DFT-r2SCAN gives Ba4PI4Br (space group C2/m) a V/N of 47 Å3/atom.
PET-OMAD-S (machine-learned potential) predicts that TaTiC₂ (space group Pmmn) (remark: without LO-TO splitting) has a highest phonon wavenumber at q = 0 (without LO–TO splitting) of 674 cm^-1.